ωB97X-D3(BJ) gives gaseous HfEtCl2⁺ (singlet, rearranged, cation of: dichloro(ethyl)hafnium) a d_min(Hf–C) of 2.117 angstrom and a d_min(Hf–Cl) of 2.277 angstrom. ωB97X-D3(BJ) predicts that gaseous HfEt(NMe2)3⁺ (doublet, rearranged, cation of: tris(dimethylamido)(ethyl)hafnium) has a d_min(Hf–C) of 2.196 angstrom and a d_min(Hf–N) of 2.001 angstrom. ωB97X-D3(BJ) predicts that gaseous HfCp2(NH2)2⁺ (doublet, cation of: diamidobis(cyclopentadienyl)hafnium) has a minimum Hf–C distance between central atom and ligand of 2.474 angstrom, a maximum centre-to-ligand Hf–C distance of 2.490 angstrom, a r(Hf-N) (center to ligand) of 2.129 angstrom, a θ(Cp-Hf-Cp) of 135 °, a smallest angle subtended at Hf by a Cp centroid and N of 107 ° and a maximum Cp–Hf–N angle of 108 °. ωB97X-D3(BJ) predicts that gaseous HfCp(NH2)2⁺ (singlet, cation of: diamido(cyclopentadienyl)hafnium) has a minimum Hf–C distance between central atom and ligand of 2.446 angstrom, a maximum centre-to-ligand Hf–C distance of 2.476 angstrom, a r(Hf-N) (center to ligand) of 2.003 angstrom, a ∠Cp–Hf–N of 120 ° and an angle between two Hf–N bonds of 113 °. ωB97X-D3(BJ) predicts that gaseous Hf(EtCp) (name: (ethylcyclopentadienyl)hafnium) has a minimum Hf–C distance between central atom and ligand of 2.413 angstrom and a maximum centre-to-ligand Hf–C distance of 2.529 angstrom.